Relaxed structures from a DFT study of interstitial Cu at the B core of the 30° Shockley partial in BP (F-43m)

They can include metastable forms and reference structures, such as a clean host or a free molecule. Learned potentials proposed many of the starting structures, and made any amorphous part.

The defect in the dipole's cell (B288CuP288, charge +1), relaxed in r2SCAN:
577
Lattice="17.1489 -15.7539 0.7958 16.2748 15.7539 -0.6512 0 0 12.8304" pbc="T T T"
P 10.004 7.533 -0.246
B 11.877 8.182 -0.155
B 22.992 8.188 -0.196
P 13.768 4.905 -0.101
P 19.331 4.908 -0.081
B 15.622 5.558 -0.081
B 21.168 5.571 -0.124
P 15.606 7.522 -0.094
P 21.153 7.525 -0.134
B 17.46 8.174 -0.09
P 17.466 10.137 -0.069
P 11.895 10.157 -0.136
B 13.769 10.802 -0.077
B 19.317 10.788 -0.087
P 17.539 2.286 -0.012
B 13.815 2.941 -0.047
B 19.372 2.948 -0.036
P 13.819 12.768 -0.014
P 19.342 12.75 -0.036
B 15.691 13.428 0.01
P 10.333 -0.37 0.145
P 15.787 -0.336 0.087
B 12.125 0.311 0.075
B 17.616 0.322 0.069
B 10.366 -2.346 0.242
B 21.461 -2.288 0.217
P 23.415 -5.557 0.364
B 8.578 -5.029 0.377
P 8.579 -3.117 0.373
P 25.289 -2.875 0.415
P 6.718 -5.63 0.468
B 25.287 -4.877 0.453
B 4.905 -2.351 0.572
B 27.219 -2.288 0.73
P 4.957 -0.356 0.704
B 3.176 0.33 0.786
P 32.972 -0.339 0.925
B 31.158 0.335 0.967
P 3.364 2.307 0.957
B 5.264 2.949 1.032
P 27.413 -0.335 1.096
P 5.305 4.919 1.102
B 27.608 3.029 1.228
P 27.622 4.971 1.256
B 7.187 5.547 1.257
B 9.068 8.205 1.325
P 9.143 2.237 1.431
P 25.769 2.426 1.43
P 10.961 4.897 1.424
B 23.93 5.61 1.377
P 23.921 7.55 1.381
B 11.001 2.926 1.49
B 22.132 2.969 1.512
P 16.557 4.904 1.533
P 22.1 4.928 1.468
B 12.823 5.557 1.483
B 18.402 5.559 1.523
P 12.813 7.528 1.465
P 18.384 7.518 1.51
B 14.676 8.178 1.506
B 20.229 8.172 1.482
P 14.69 10.145 1.528
P 20.23 10.126 1.498
B 16.551 10.797 1.545
P 7.673 -0.545 1.597
P 14.76 2.284 1.582
P 20.308 2.295 1.569
B 16.602 2.941 1.58
P 16.592 12.763 1.602
B 18.448 13.422 1.595
B 16.829 -12.772 1.745
P 13.023 -0.345 1.713
P 18.564 -0.333 1.678
P 24.042 -0.288 1.692
B 9.383 0.289 1.715
B 14.853 0.321 1.682
B 20.391 0.331 1.653
P 14.974 -13.433 1.751
P 16.87 -10.808 1.805
B 18.73 -10.156 1.823
P 18.745 -8.189 1.848
B 15.036 -7.531 1.843
P 15.019 -5.572 1.833
B 16.864 -4.916 1.823
P 11.287 -2.982 1.848
P 16.819 -2.954 1.778
B 13.111 -2.308 1.789
B 18.661 -2.297 1.776
B 13.189 -10.138 1.852
P 13.191 -8.184 1.871
B 20.607 -7.539 1.889
P 20.598 -5.568 1.874
B 11.319 -4.94 1.886
B 22.459 -4.908 1.933
P 22.423 -2.936 1.869
B 24.279 -2.244 1.93
P 24.352 -8.216 2.031
B 9.497 -7.564 1.968
P 9.49 -5.622 1.974
B 7.648 -2.44 1.964
B 25.741 0.537 1.979
P 26.232 -5.559 2.1
B 5.798 -4.984 2.095
P 5.81 -3.04 2.127
B 28.117 -4.936 2.255
P 28.161 -2.968 2.327
B 6.028 0.292 2.277
B 30.058 -2.319 2.393
P 2.269 -0.345 2.373
B 0.453 0.33 2.417
P 30.249 -0.337 2.555
B 28.474 0.353 2.648
P 6.214 2.256 2.627
P 28.519 2.341 2.778
B 8.131 2.864 2.942
P 8.132 4.866 2.905
B 26.698 5.617 2.882
B 24.824 3.121 2.994
P 24.837 5.021 2.976
B 10.004 5.544 2.994
P 10.004 7.533 2.963
B 22.999 8.18 3.012
P 11.959 2.273 3.142
P 23.045 2.334 3.121
P 13.766 4.903 3.107
P 19.335 4.908 3.126
B 15.621 5.557 3.127
B 21.174 5.569 3.084
P 15.606 7.522 3.113
P 21.156 7.524 3.073
B 11.876 8.183 3.055
B 17.46 8.175 3.118
P 17.47 10.139 3.138
P 11.893 10.159 3.076
B 13.766 10.803 3.134
B 19.322 10.791 3.119
B 23.075 0.355 3.239
P 17.544 2.287 3.195
B 13.81 2.938 3.162
B 19.379 2.947 3.171
P 13.812 12.771 3.199
P 19.358 12.755 3.169
B 15.683 13.428 3.223
P 17.729 -13.439 3.337
P 15.802 -0.335 3.292
P 21.291 -0.321 3.291
B 12.066 0.311 3.304
B 17.633 0.323 3.274
B 14.08 -12.759 3.382
B 19.602 -12.778 3.363
P 14.104 -10.799 3.436
P 19.651 -10.812 3.428
B 15.953 -10.148 3.419
P 15.961 -8.186 3.442
B 17.814 -7.534 3.447
P 17.799 -5.57 3.436
B 14.089 -4.921 3.437
P 14.048 -2.961 3.394
P 19.607 -2.953 3.405
B 15.882 -2.299 3.37
B 21.453 -2.284 3.428
P 10.232 -0.376 3.375
B 21.525 -10.169 3.489
P 10.426 -8.199 3.547
P 21.544 -8.193 3.51
B 12.266 -7.537 3.487
P 12.252 -5.584 3.478
B 19.652 -4.917 3.458
B 10.351 -2.333 3.454
B 23.416 -7.543 3.601
P 23.419 -5.555 3.57
B 8.553 -4.964 3.591
P 8.539 -3.003 3.589
P 25.304 -2.881 3.614
P 6.716 -5.625 3.677
B 25.293 -4.877 3.657
B 4.938 -2.353 3.777
B 27.234 -2.273 3.917
P 5.079 -0.375 3.885
B 25.795 0.527 3.888
B 3.25 0.32 3.964
P 27.475 -0.303 4.184
P 32.946 -0.339 4.153
B 31.125 0.335 4.201
P 3.378 2.301 4.156
B 5.272 2.94 4.228
P 5.309 4.915 4.304
B 27.614 3.032 4.406
P 25.794 2.389 4.479
P 27.625 4.971 4.456
B 7.189 5.546 4.462
B 9.068 8.208 4.534
P 9.117 2.228 4.647
P 10.955 4.892 4.634
B 23.929 5.611 4.61
P 23.922 7.551 4.606
B 10.988 2.917 4.7
B 22.13 2.97 4.729
P 16.558 4.904 4.739
P 22.099 4.928 4.685
B 12.821 5.553 4.691
B 18.402 5.559 4.729
P 12.812 7.524 4.673
P 18.384 7.518 4.717
B 14.676 8.176 4.713
B 20.228 8.17 4.689
P 14.691 10.143 4.734
P 20.227 10.124 4.707
P 24.177 -0.275 4.773
P 14.763 2.284 4.787
P 20.307 2.295 4.785
B 16.604 2.942 4.786
B 16.553 10.796 4.751
P 16.596 12.762 4.805
B 18.454 13.421 4.796
P 13.04 -0.344 4.902
P 18.559 -0.333 4.902
B 14.863 0.321 4.877
B 20.381 0.331 4.88
P 14.966 -13.434 4.966
B 16.823 -12.771 4.957
P 16.867 -10.807 5.014
B 18.728 -10.154 5.032
P 15.019 -5.571 5.041
B 16.863 -4.916 5.032
P 11.291 -2.982 5.048
P 16.818 -2.954 4.987
B 13.114 -2.308 4.991
B 18.66 -2.296 4.987
B 9.274 0.277 4.985
B 13.19 -10.137 5.057
P 13.192 -8.184 5.078
P 18.745 -8.187 5.056
B 15.036 -7.53 5.051
B 20.608 -7.535 5.097
P 20.602 -5.564 5.081
B 11.321 -4.941 5.088
B 22.466 -4.901 5.138
P 22.438 -2.925 5.071
B 24.304 -2.231 5.117
P 24.353 -8.215 5.238
B 9.497 -7.565 5.164
P 9.491 -5.624 5.162
P 26.229 -5.553 5.309
B 5.792 -4.988 5.307
B 7.623 -2.433 5.261
P 5.797 -3.047 5.353
B 28.11 -4.922 5.464
P 28.146 -2.945 5.536
B 30.041 -2.311 5.607
P 2.298 -0.346 5.556
B 0.481 0.33 5.604
B 5.913 0.311 5.551
P 7.613 -0.54 5.664
P 30.161 -0.326 5.789
P 6.189 2.269 5.849
B 28.317 0.364 5.866
P 28.472 2.34 5.985
P 8.127 4.87 6.115
B 26.704 5.608 6.087
B 8.12 2.873 6.153
B 24.896 2.963 6.177
P 24.872 4.937 6.175
B 10.003 5.545 6.201
P 10.004 7.533 6.169
B 22.992 8.189 6.219
P 11.968 2.274 6.345
P 23.077 2.314 6.318
P 13.768 4.905 6.314
P 19.331 4.909 6.334
B 15.622 5.558 6.334
B 21.168 5.572 6.292
P 15.606 7.522 6.321
P 21.153 7.525 6.281
B 11.877 8.183 6.26
B 17.46 8.174 6.326
P 17.467 10.137 6.346
P 11.894 10.159 6.278
B 13.769 10.803 6.337
B 19.317 10.788 6.328
B 23.221 0.36 6.406
P 17.539 2.286 6.404
B 13.815 2.941 6.368
B 19.373 2.948 6.379
P 13.818 12.77 6.399
P 19.342 12.75 6.379
B 15.691 13.428 6.424
P 17.739 -13.439 6.54
P 15.788 -0.336 6.503
P 21.372 -0.322 6.474
B 12.125 0.311 6.49
B 17.617 0.323 6.485
B 14.055 -12.767 6.592
B 19.609 -12.78 6.565
P 14.096 -10.803 6.644
P 19.654 -10.814 6.632
B 15.949 -10.151 6.627
P 15.96 -8.187 6.65
P 17.802 -5.569 6.643
B 14.085 -4.921 6.645
P 14.043 -2.96 6.603
P 19.615 -2.948 6.61
B 15.877 -2.299 6.578
B 21.467 -2.284 6.631
P 10.333 -0.37 6.561
B 21.528 -10.172 6.694
P 21.546 -8.194 6.716
B 12.263 -7.539 6.694
B 17.814 -7.533 6.655
P 12.247 -5.583 6.686
B 19.656 -4.914 6.664
B 10.366 -2.346 6.657
P 10.421 -8.198 6.754
B 23.416 -7.542 6.808
P 23.418 -5.553 6.778
B 8.577 -5.029 6.793
P 8.579 -3.117 6.789
P 25.292 -2.866 6.825
P 6.718 -5.63 6.883
B 25.288 -4.87 6.866
B 4.905 -2.35 6.987
B 27.21 -2.259 7.142
P 4.958 -0.355 7.118
B 3.177 0.33 7.2
P 32.972 -0.339 7.335
B 31.159 0.336 7.376
P 3.365 2.308 7.372
B 5.264 2.949 7.447
P 27.37 -0.288 7.494
P 5.305 4.919 7.517
B 27.603 3.027 7.639
P 27.621 4.968 7.67
B 7.187 5.548 7.672
B 9.069 8.206 7.739
P 9.143 2.237 7.846
P 25.772 2.396 7.821
P 10.961 4.897 7.839
B 23.931 5.61 7.787
P 23.922 7.55 7.794
B 11 2.926 7.905
B 22.136 2.968 7.921
P 16.557 4.904 7.948
P 22.102 4.927 7.882
B 12.823 5.557 7.898
B 18.402 5.559 7.937
P 12.813 7.528 7.88
P 18.384 7.519 7.925
B 14.676 8.178 7.92
B 20.229 8.172 7.897
P 14.69 10.145 7.942
P 20.23 10.126 7.913
P 7.673 -0.545 8.012
P 14.76 2.284 7.997
P 20.312 2.296 7.982
B 16.602 2.941 7.995
B 16.551 10.798 7.96
P 16.592 12.763 8.016
B 18.449 13.422 8.009
P 13.023 -0.345 8.128
P 18.571 -0.332 8.091
P 24.076 -0.281 8.086
B 9.383 0.289 8.13
B 14.852 0.321 8.097
B 20.403 0.332 8.061
P 14.974 -13.434 8.163
B 16.829 -12.772 8.158
P 16.87 -10.808 8.219
B 18.73 -10.156 8.238
P 15.02 -5.571 8.247
B 16.864 -4.916 8.238
P 16.82 -2.953 8.192
B 13.111 -2.308 8.204
B 18.663 -2.296 8.19
B 13.188 -10.139 8.267
P 13.191 -8.185 8.285
P 18.745 -8.189 8.263
B 15.036 -7.531 8.258
B 20.608 -7.538 8.304
P 20.6 -5.567 8.288
B 11.319 -4.94 8.301
B 22.461 -4.906 8.347
P 11.287 -2.982 8.263
P 22.427 -2.933 8.282
B 24.281 -2.238 8.34
P 24.352 -8.215 8.446
B 9.497 -7.564 8.382
P 9.49 -5.622 8.389
B 7.648 -2.44 8.38
B 25.766 0.533 8.385
P 26.232 -5.556 8.512
B 5.798 -4.984 8.51
P 5.81 -3.04 8.542
B 28.116 -4.929 8.666
P 28.157 -2.957 8.73
B 6.027 0.293 8.693
B 30.059 -2.317 8.806
P 2.269 -0.345 8.786
B 0.454 0.33 8.829
P 30.258 -0.337 8.962
B 28.486 0.344 9.022
P 6.214 2.256 9.043
P 28.526 2.337 9.181
P 8.132 4.867 9.32
B 26.701 5.618 9.295
B 8.13 2.864 9.357
B 24.828 3.123 9.376
P 24.839 5.023 9.384
B 10.004 5.544 9.409
P 10.004 7.534 9.377
B 22.999 8.181 9.426
P 23.05 2.339 9.531
P 13.766 4.903 9.522
P 19.336 4.908 9.54
B 15.62 5.557 9.542
B 21.174 5.569 9.497
P 15.606 7.522 9.528
P 21.156 7.524 9.488
B 11.876 8.184 9.469
B 17.46 8.175 9.533
P 11.893 10.161 9.488
B 13.767 10.803 9.548
B 19.322 10.791 9.535
B 23.085 0.365 9.626
P 11.958 2.273 9.557
P 17.545 2.287 9.609
B 13.81 2.938 9.577
B 19.379 2.946 9.584
P 17.469 10.139 9.553
P 13.813 12.77 9.611
P 19.358 12.755 9.584
B 15.685 13.428 9.637
P 15.803 -0.335 9.705
P 21.298 -0.319 9.702
B 12.065 0.311 9.719
B 17.634 0.323 9.686
P 17.73 -13.439 9.751
B 14.083 -12.759 9.794
B 19.602 -12.778 9.778
P 14.106 -10.798 9.849
P 19.651 -10.812 9.843
B 15.954 -10.147 9.833
P 14.048 -2.96 9.809
P 19.608 -2.952 9.819
B 15.882 -2.298 9.784
B 21.455 -2.284 9.841
P 10.231 -0.376 9.79
B 21.525 -10.169 9.904
P 15.962 -8.185 9.857
P 21.544 -8.194 9.924
B 12.267 -7.536 9.901
B 17.814 -7.533 9.862
P 12.253 -5.583 9.893
P 17.8 -5.57 9.851
B 14.089 -4.921 9.851
B 19.653 -4.917 9.872
B 10.351 -2.332 9.869
P 10.427 -8.199 9.961
B 23.416 -7.543 10.016
P 23.418 -5.556 9.985
B 8.553 -4.964 10.006
P 8.539 -3.003 10.004
P 25.303 -2.882 10.024
P 6.716 -5.625 10.092
B 25.294 -4.879 10.071
B 4.938 -2.353 10.192
B 27.235 -2.277 10.329
P 5.078 -0.375 10.301
B 25.827 0.537 10.27
B 3.249 0.32 10.379
P 27.517 -0.314 10.566
P 32.951 -0.339 10.565
B 31.134 0.335 10.609
P 3.377 2.301 10.571
B 5.271 2.94 10.643
P 5.309 4.915 10.719
B 27.635 3.04 10.814
P 25.809 2.433 10.867
P 27.632 4.977 10.869
B 7.189 5.546 10.877
B 9.068 8.207 10.949
P 10.955 4.892 11.049
B 23.929 5.612 11.02
P 23.922 7.552 11.019
P 9.117 2.228 11.062
B 10.988 2.917 11.115
B 22.129 2.971 11.139
P 22.099 4.929 11.098
B 12.82 5.553 11.106
B 18.402 5.558 11.143
P 12.812 7.525 11.087
P 18.384 7.518 11.132
B 14.676 8.176 11.128
B 20.228 8.17 11.104
P 14.691 10.143 11.149
P 20.227 10.123 11.122
P 24.128 -0.315 11.19
P 14.763 2.284 11.201
P 20.306 2.296 11.198
B 16.604 2.942 11.2
P 16.558 4.904 11.154
B 16.553 10.796 11.166
P 16.596 12.762 11.221
B 18.454 13.421 11.212
P 13.04 -0.344 11.316
P 18.557 -0.333 11.313
B 14.863 0.321 11.291
B 20.379 0.331 11.29
P 14.969 -13.433 11.378
B 16.825 -12.771 11.372
P 16.868 -10.807 11.429
B 18.728 -10.155 11.447
B 16.864 -4.916 11.446
P 16.818 -2.954 11.402
B 13.114 -2.308 11.406
B 18.659 -2.297 11.401
B 9.274 0.277 11.4
B 13.195 -10.133 11.471
P 13.194 -8.181 11.493
P 18.744 -8.188 11.471
B 15.037 -7.529 11.466
B 20.607 -7.538 11.513
P 15.02 -5.57 11.456
P 20.599 -5.568 11.496
B 11.321 -4.941 11.502
P 11.291 -2.982 11.463
P 22.428 -2.937 11.487
B 24.294 -2.257 11.534
B 9.497 -7.565 11.579
P 9.492 -5.624 11.577
B 22.462 -4.909 11.554
P 24.352 -8.216 11.653
P 26.23 -5.554 11.723
B 5.792 -4.989 11.722
B 7.622 -2.433 11.677
P 5.797 -3.047 11.768
B 28.112 -4.926 11.878
P 28.152 -2.951 11.947
B 30.047 -2.314 12.021
P 2.297 -0.346 11.973
B 0.48 0.33 12.021
B 5.912 0.311 11.966
P 7.613 -0.54 12.08
P 30.187 -0.331 12.201
B 28.351 0.357 12.266
P 6.189 2.269 12.265
P 28.483 2.343 12.399
Cu 25.858 0.552 12.489
P 8.127 4.87 12.53
B 26.706 5.609 12.502
B 8.12 2.873 12.569
B 24.89 2.98 12.595
P 24.869 4.95 12.59
B 10.003 5.544 12.617
P 23.066 2.318 12.734
B 23.18 0.353 12.838
P 11.968 2.274 12.76
P 21.344 -0.326 12.894
P 17.739 -13.439 12.955
B 14.063 -12.764 13.007
B 19.609 -12.78 12.98
P 19.654 -10.814 13.048
B 15.95 -10.15 13.042
P 14.043 -2.96 13.018
P 19.61 -2.951 13.026
B 15.877 -2.299 12.993
P 14.098 -10.801 13.059
B 21.527 -10.172 13.11
P 15.96 -8.187 13.065
P 21.544 -8.196 13.131
B 12.264 -7.538 13.109
B 17.814 -7.534 13.07
P 12.248 -5.583 13.102
P 17.8 -5.57 13.059
B 14.086 -4.92 13.06
B 19.654 -4.917 13.08
P 10.422 -8.197 13.169
B 23.415 -7.545 13.224
